Simulation summary

Compound; Symmetry; Theory; Electronic band gap (DFT, GLLB-SC) [eV]
AgMgGaSe3; C222_1, orthorhombic; GLLB-SC; 2.19